Computed values

HISS gives an O vacancy with added N near the interface of amorphous SiO2 on amorphous InGaZnO4 (model 2) (0.5 Å into the amorphous InGaZnO4 from interface 2) (remark: one site in one model; the glass itself may hold the carrier; includes a wider rearrangement of the stack; the same calculation in HSE06 missed its lab check) a (+3/+2) charge transition level above the a-InGaZnO₄ VBM of 0.75 eV.